DFT results

compound  space group  functional  cell volume per atom [Å^3/atom]
P6S3  C2/c  r²SCAN+D4  25.2
Rb3WTe4  Cmcm  r²SCAN+rVV10  42.2